## Sc3Hf3FeTe2 (Amm2)
MACE-MPA-0 (machine-learned potential) results
average volume per atom: 21.5 Å^3/atom

## WMoTe4 (P-6m2), neutral Te vacancy (next to 3 Mo), 24-atom cell, from the pure elements
optB88-vdW results
remark: doubtful: it includes the strain energy of another functional's geometry
formation energy: 2.49 eV

## Li₂GeSe₂S (No. 9)
AM05 results
remark: doubtful: it includes the strain energy of another functional's geometry
alloy formation enthalpy from the Cc parent compounds Li₂GeS₃ and Li₂GeSe₃: 18.26 meV atom⁻¹

## sodium tantalate (No. 63), (100) surface plane, d_slab = 14.4 Å
MS2 results
VBM depth below vacuum: 7.37 eV

## PbSnSSe (No. 160)
PBEsol results
lowest zone-center optical phonon frequency (negative if imaginary): 51.81 cm^-1

## Zn2TeSe (P-4m2), neutral Te vacancy, 32-atom cell, from the pure elements
PBE+D3(BJ) results
remark: doubtful: it includes the strain energy of another functional's geometry
formation energy: 2.80 eV

## monoclinic lithium zirconate, (010) surface plane, d_slab = 13.6 Å
PBE results
VBM depth below vacuum: 5.38 eV

## In₃Ga₂P₂As₃ (No. 160)
MACE-MPA-0+D3(BJ) (machine-learned potential) results
remark: without LO-TO splitting
highest phonon wavenumber at q = 0 (without LO–TO splitting): 351 cm^-1